According to r2SCAN + Boltzmann transport with a constant mean free path, δ-niobium dihydride (cell and coordinates from the r²SCAN meta-GGA) (remark: not checked against measurements) has a transverse Lorentz-force magnetoresistance Δρ/ρ (mean over three axes, B × MFP = 100 T nm) of 0.41 %, a transverse Lorentz-force magnetoresistance Δρ/ρ (mean over three axes, B × MFP = 1000 T nm) of 14 %, a longitudinal orbital magnetoresistance Δρ/ρ at Bℓ = 100 T nm, averaged over three axes of 0.099 % and a longitudinal orbital magnetoresistance Δρ/ρ at Bℓ = 1000 T nm, averaged over three axes of 3.5 %.
At the LAK + Boltzmann transport with a constant mean free path level, YGaI (P3̄m1) (cell and coordinates from the r²SCAN meta-GGA) (remark: not checked against measurements; without dispersion, so weakly bound layers or chains may lie too far apart) shows a transverse Lorentz-force magnetoresistance Δρ/ρ (mean over three axes, B × MFP = 100 T nm) of 1.3 %, a transverse Lorentz-force magnetoresistance Δρ/ρ (mean over three axes, B × MFP = 1000 T nm) of 61 %, a longitudinal orbital magnetoresistance Δρ/ρ at Bℓ = 100 T nm, averaged over three axes of 0.13 % and a longitudinal orbital magnetoresistance Δρ/ρ at Bℓ = 1000 T nm, averaged over three axes of 2.7 %.
At the PBEsol + Boltzmann transport with a constant mean free path level, lacunar spinel GaNb₄S₈ (cell and coordinates from the r²SCAN meta-GGA) (remark: not checked against measurements) shows a transverse Lorentz-force magnetoresistance Δρ/ρ (mean over three axes, B × MFP = 100 T nm) of 0.84 %, a transverse Lorentz-force magnetoresistance Δρ/ρ (mean over three axes, B × MFP = 1000 T nm) of 29 %, a longitudinal orbital magnetoresistance Δρ/ρ at Bℓ = 100 T nm, averaged over three axes of 0.14 % and a longitudinal orbital magnetoresistance Δρ/ρ at Bℓ = 1000 T nm, averaged over three axes of 2.2 %.
At the r2SCAN + Boltzmann transport with a constant mean free path level, LiPdGa₂ (Fm3̄m) (cell and coordinates from the r²SCAN meta-GGA) (remark: not checked against measurements) shows a transverse Lorentz-force magnetoresistance Δρ/ρ (mean over three axes, B × MFP = 100 T nm) of 0.78 %, a transverse Lorentz-force magnetoresistance Δρ/ρ (mean over three axes, B × MFP = 1000 T nm) of 20 %, a longitudinal orbital magnetoresistance Δρ/ρ at Bℓ = 100 T nm, averaged over three axes of 0.64 % and a longitudinal orbital magnetoresistance Δρ/ρ at Bℓ = 1000 T nm, averaged over three axes of 18 %.
At the r2SCAN + SOC + Boltzmann transport with a constant mean free path level, AgMo₆Te₆ (C2/m) (crystal structure from r²SCAN, cell edges b, c, a in order of increasing length) (remark: not checked against measurements; without dispersion, so weakly bound layers or chains may lie too far apart) shows a transverse Lorentz-force magnetoresistance Δρ/ρ (mean over three axes, B × MFP = 100 T nm) of 0.52 %, a transverse Lorentz-force magnetoresistance Δρ/ρ (mean over three axes, B × MFP = 1000 T nm) of 25 %, a longitudinal orbital magnetoresistance Δρ/ρ at Bℓ = 100 T nm, averaged over three axes of 0.28 % and a longitudinal orbital magnetoresistance Δρ/ρ at Bℓ = 1000 T nm, averaged over three axes of 11 %.
According to PBEsol + Boltzmann transport with a constant mean free path, Rh₆Sn₅B₂ (P6̄2m) (cell and coordinates from the r²SCAN meta-GGA) (remark: not checked against measurements) has a transverse Lorentz-force magnetoresistance Δρ/ρ (mean over three axes, B × MFP = 100 T nm) of 3.5 %, a transverse Lorentz-force magnetoresistance Δρ/ρ (mean over three axes, B × MFP = 1000 T nm) of 80 %, a longitudinal orbital magnetoresistance Δρ/ρ at Bℓ = 100 T nm, averaged over three axes of 1.9 % and a longitudinal orbital magnetoresistance Δρ/ρ at Bℓ = 1000 T nm, averaged over three axes of 20 %.
According to r2SCAN + Boltzmann transport with a constant mean free path, Mo₃CoB₃ (Cmcm) (crystal structure from r²SCAN, cell edges a, b, c in order of increasing length) (remark: not checked against measurements) has a transverse Lorentz-force magnetoresistance Δρ/ρ (mean over three axes, B × MFP = 100 T nm) of 3.9 %, a transverse Lorentz-force magnetoresistance Δρ/ρ (mean over three axes, B × MFP = 1000 T nm) of 83 %, a longitudinal orbital magnetoresistance Δρ/ρ at Bℓ = 100 T nm, averaged over three axes of 1.9 % and a longitudinal orbital magnetoresistance Δρ/ρ at Bℓ = 1000 T nm, averaged over three axes of 27 %.
According to PBEsol + Boltzmann transport with a constant mean free path, CaGaSn (P6₃/mmc) (cell and coordinates from the r²SCAN meta-GGA) (remark: not checked against measurements) has a transverse Lorentz-force magnetoresistance Δρ/ρ (mean over three axes, B × MFP = 100 T nm) of 1.8 %, a transverse Lorentz-force magnetoresistance Δρ/ρ (mean over three axes, B × MFP = 1000 T nm) of 77 %, a longitudinal orbital magnetoresistance Δρ/ρ at Bℓ = 100 T nm, averaged over three axes of 0.42 % and a longitudinal orbital magnetoresistance Δρ/ρ at Bℓ = 1000 T nm, averaged over three axes of 7.3 %.